Formula; System; Method; Remark; Mean initial-state O 1s binding-energy shift (relative to the same atoms without the defect) [eV]
amorphous Ga-Zn oxide (Ga:Zn = 5:1); "10 O atoms (those within 4 Å of the defect) at an O vacancy holding one H (charge +1; as H on metal; the missing O was bonded to 2 Ga and 1 Zn; nearest metals Ga at 1.7 Å, Zn at 2.0 Å, Ga at 2.5 Å, Ga at 2.8 Å and Ga at 3.2 Å)"; DFT (r2SCAN); "not checked against measurements; a learned potential made the glass; without the cell's charged background, about 0.2 eV higher per unit of positive charge"; 0.14